amorphous HfO2 film on amorphous InGa3Zn2O8, mean line of the regular In atoms inside the amorphous InGa3Zn2O8 in a stack by PBEsol on HSE06 geometries (remark: one small model of the interface) => site-to-site standard deviation of the initial-state In 3d binding energy shift 0.11 eV